Computed values

At the HSE06 ΔSCF on r2SCAN+rVV10 geometries level, a surface Si atom (bonded to Cl and 2 Si, and to Cl of the adsorbate; 1.6 Å below the adsorbate-free surface's top heavy atom) beside reacted Cl2 (split into 2 × Cl (on Si)) on Si(100)-(2×1) with the dangling bond of every dimer atom saturated by one Cl (adsorbed at a surface density of 0.85 × 10¹⁴ per cm²) (remark: other products may be lower) shows a Si 2p3/2 BE (vs. E_vac of the adsorbate-free surface, one-point calibration to experiment) of 107.18 eV and a Si 2p3/2 relative binding energy (substrate line set to zero) of 2.11 eV.